Simulation summary

Al8Cu2RhTi (P422), neutral Al-site vacancy (VAl), 24-atom cell / PBEsol / N(E) within ~0.4 eV of EF: 0.467 states/eV per atom
MoSi3C4 (P-43m) / PBE (remark: not the ground state) / density ρ: 4.151 g cm⁻³ / mean nearest-neighbour distance: 1.937 Å / unit cell dimension a: 4.503 Å / average bond length from Si to its 4 closest atoms: 1.923 Å / average bond length from Mo to its 4 closest atoms: 2.036 Å
V4ScN5 (101) surface (P4/mmm), 8.5 Å film / PBEsol (remark: doubtful: the cells may differ in a second way, such as a distortion that only some of them made, so their differences needn't come from the stated change) / N(E) within ~0.2 eV of EF: 0.628 states/eV per atom
ordered Sn0.5Ge0.5Se (Pmc21), two-dimensional (2D) nanosheet, 3 layers / LDA (remark: doubtful) / IP: 5.05 eV
TaSi2 (I4/mmm), (001) surface, 12.2 Å film / r2SCAN / N(E) within ~0.2 eV of EF: 0.311 states/eV per atom
rock-salt TiN (Fm-3m), (110) surface, 7.4 Å film / PBEsol / mean nearest-neighbour distance: 2.011 Å / distance between the top and bottom atomic planes of the slab: 5.882 Å / smallest interatomic separation: 1.966 Å
InGaAsBi (Pmm2), neutral In on the Bi site (InBi), under +2.4% of biaxial strain in the (100) plane ({100} on the underlying tetragonal axes), 32-atom cell / PBE / N(E) within ~0.4 eV of EF: 0.203 states/eV per atom
ordered Hf0.25Zr0.75O2 (001) surface (Immm), 3.5 Å film / r2SCAN / work function: 5.80 eV